single Ir adatom on the Si-terminated surface of the MnP-type IrSi(011) slab, non-reconstructed surface, lowest-γ termination
functional: RPBE + transition-state theory with r2SCAN vibrations
remark: the same calculation in r2SCAN missed its lab check on pure metals' adatoms; the perfect crystal would probably distort at 0 K; a lower path may exist; the crystal distorts easily, so it may depend on the cell; may not be converged with the cell's size
log10 of the surface mass-transport diffusivity δD (cm³/s) at 100 °C along [100], stoichiometric crystal: -44.1
log10 of the surface mass-transport diffusivity δD (cm³/s) at 300 °C along [100], stoichiometric crystal: -31.9
log10 of the surface mass-transport diffusivity δD (cm³/s) at 400 °C along [100], stoichiometric crystal: -28.5

Si vacancy on Ni/Si-terminated fluorite NiSi2(110), unreconstructed
functional: r2SCAN + transition-state theory with r2SCAN vibrations
remark: this method missed its lab check on pure metals' adatoms; which defect holds an off-stoichiometry is unsure; this ideal face wouldn't be stable in equilibrium
log10 of the mass-transfer surface diffusivity δs·Ds in cm^3/s across [-110] at 100 °C, stoichiometric composition: -42.3
log10 of the mass-transfer surface diffusivity δs·Ds in cm^3/s across [-110] at 300 °C, stoichiometric composition: -30.0
log10 of the mass-transfer surface diffusivity δs·Ds in cm^3/s across [-110] at 400 °C, stoichiometric composition: -26.6